Computed values

TlCuHg<sub>2</sub>F<sub>8</sub> (space group P-1) | r²SCAN+U | N(E<sub>F</sub>): 0.051 per eV per atom
SrTeS3 (space group P2_1/m) | r²SCAN+rVV10 shifted to the HSE06 gap | index of refraction at 589 nm almost perpendicular to the ab-plane: 3.35 | refractive index at 589 nm in a direction 10° from the a axis: 4.12 | index of refraction along b at a wavelength of 589 nm: 4.91
MnCu<sub>3</sub>Au<sub>12</sub> (space group P4/mmm) | r2SCAN | nearest-neighbour Cu–Au distance: 2.82 Å | NN Au–Au separation: 2.83 Å | nearest-neighbour Mn–Au distance: 2.86 Å
ordered NbGe<sub>0.5</sub>Si<sub>0.5</sub>Sb (space group P-4m2) | r2SCAN (remark: metallic, and in good metals electrons carry most of the heat) | electronic heat conductivity λ<sub>e</sub> at 300 K by the Wiedemann–Franz–Lorenz law: 31 W/m-K | Pugh's ductility index (B/G): 1.38 | longitudinal elastic wave velocity (v<sub>l</sub>): 5.86 km/s | shear-wave speed c<sub>s</sub>: 3.56 km/s | average sound velocity: 3.93 km/s | T<sub>Debye</sub>: 441 K | minimum lattice thermal conductivity: 1.0 W/m-K